r2SCAN with HSE06 band edges predicts that an O self-interstitial in monoclinic InSbO4 (#14) (remark: further charges may be stable) has an unpaired electron number in the q = +1 state of 1 and an unpaired electron number in the q = 0 state of 0.00. r2SCAN+rVV10 predicts that the (001) facet of monoclinic PdSiS3 (#12) (S termination above Si) has a vertical relaxation of surface sulfur (negative towards the centre of the slab) of -0.01 Å. hybrid DFT (HSE06) gives the (001) facet of tetragonal CdBeS2 (#122) (Cd (out of CdBe) termination above 2 S, from the bulk band edges) an electron affinity (EA) of 2.44 eV. r2SCAN+rVV10 gives rhombohedral Bi3ScS6 (#148) a calculated energy band gap of 1.93 eV. DFT (r2SCAN) gives orthorhombic MgCoBO4 (#62) a convex hull distance ΔE_hull of 0.0 meV per atom, an E_coh of 5.75 eV atom⁻¹ and a mass density of 4.35 g/cm3. r2SCAN with HSE06 band edges predicts that a vacancy on the O sublattice in hexagonal Sc2O2S (#194) (remark: further charges may be stable) has a zero-phonon line (ZPL) for electron capture at q = +2 of 1.66 eV, a Franck–Condon shift for electron capture at charge +2 of 0.55 eV, a mean phonon energy E_ph for capture of an electron by the +2 charge state of 47 meV, a Huang–Rhys factor (lower bound) for electron capture in the +2 charge state of 11.9, a classical barrier for nonradiative electron capture in the +2 charge state of 0.55 eV and a peak emission energy E_em for electron capture at charge +2 (if radiative) of 1.11 eV. r2SCAN with HSE06 band edges gives a N-on-Al antisite in monoclinic Ca3AlN3 (#14) an unpaired electron number in the q = +2 state of 0.00, an unpaired electron number in the q = 0 state of 0.00, an unpaired electron number in the q = -1 state of 1, an unpaired electron number in the q = -2 state of 2, an unpaired electron number in the q = -3 state of 1 and an unpaired electron number in the q = -4 state of 0.00. DFT (r2SCAN) gives the (101) facet of orthorhombic CrN (#71) (N termination above Cr) a filled surface-state position with respect to the VB maximum of 0.30 eV and a direction-averaged surface stress (tensile positive) of 0.4 N/m. DFT (r2SCAN) predicts that the (210) surface of TaFeP (Pnma) (ending in P over Ta) has a direction-averaged surface stress (tensile positive) of 3.2 N/m. DFT (r2SCAN) predicts that the (110) surface of BaCuF4 (Cmc21) (ending in F over Ba) has a filled surface-state position with respect to the VB maximum of 0.33 eV and a direction-averaged surface stress (tensile positive) of -1.0 N/m. CCSD(T) embedded in RPA+ gives migration of the Al interstitial in diamond-cubic C (triply positive) a three-dimensional diffusion barrier of 1.95 eV. hybrid DFT (HSE06) gives a substitutional Ga impurity at the Sn site complexed with a substitutional In impurity at the Sn site in cassiterite (SnO2) (remark: the host may rearrange around Ga_Sn–In_Sn(0); shallow levels aren't counted) a maximum stable defect charge q of 0 e.